formula; method; remark; work of separation [J/m²]
Fd-3m PrPt2(110) on Fd-3m Si(110); r2SCAN+rVV10; this method failed a lab check: work of separation; 3.11